First-principles data

- Ir6YLuBC3 (P-6m2): SCAN (remark: doubtful: it includes the strain energy of another functional's geometry) ΔH_mix relative to LuYIr6B4 (P6/mmm) and LuYIr6C4 (P6/mmm) -6.637 meV/atom